When As solute at the Σ5(210)[001] STGB in bcc Mo (most energetically favourable site, 1 impurity atom per 0.89 nm²) is calculated with r²SCAN, the nearest Mo neighbor distance of the As solute is 2.54 Å, the QTAIM charge of the As solute is -0.96 e and the site volume of the As solute from Voronoi tessellation is 14.6 Å³.